First-principles data

DFT (r2SCAN) gives Si: the Si(001) surface with 1 B, 2 Cl and 3 Si added, structure f8761a an energy from the start of -0.28 eV.